DFT results

| formula | space group | system | theory | remark | migration barrier for diffusion within the (010) plane (without zero-point energy) [eV] | migration barrier for diffusion within the (010) plane (with zero-point energy from r2SCAN) [eV] |
|---|---|---|---|---|---|---|
| Si2Ti | Fddd | diffusion of interstitial iodine, ground state I on a Si site with the Si atom pushed out, axes a < b < c | RPBE on rescaled r²SCAN geometries | not checked against measurements; the small cell strains the interstitial, raising its energy; the small cell strains the saddle, raising its energy; one hop wasn't confirmed by a DFT saddle, so a barrier may be higher; by separate channels that join only at a higher energy | 2.72 | 2.71 |
| ZrSi2 | Cmcm | Cl migration by the interstitial mechanism, at rest Cl takes a site of Si and pushes that atom out | PBEsol on rescaled r²SCAN geometries | not checked against measurements; reaching this path from the most stable site may cost more | 1.20 | 1.19 |